PBEsol+U+SOC gives trigonal SrFeRuO6 in No. 149 (remark: doubtful: it includes the strain energy of another functional's geometry) an energy of mixing from SrRu2O6 and SrFe2O6 in the P-31m structure of 38.02 meV/atom.